HSE06 run on AgGe2As3 in #9 finished: theoretical band gap = 0.0 eV
r²SCAN run on Bi3O3S in #148 finished: plasma energy = 1.75 eV, rms band velocity at the Fermi level = 3.03 ×10⁵ m/s, ρ0λ product = 51.5 ×10⁻¹⁶ Ω m², lowest plasma frequency ωp = 1.56 eV, maximum plasma frequency = 1.84 eV, resistivity × MFP along the best axis = 45.6 ×10⁻¹⁶ Ω m²